According to r²SCAN, GaN: GaN with 1 Mg and 1 Zn added, and 2 Ga and 1 N removed, structure 3d5b92 has a total energy change from the initial state of -0.99 eV.
At the PBEsol level, In2O3: In2O3 with 3 O removed, in charge state +2, structure a1f4a3 shows a total energy change from the initial state of -0.31 eV.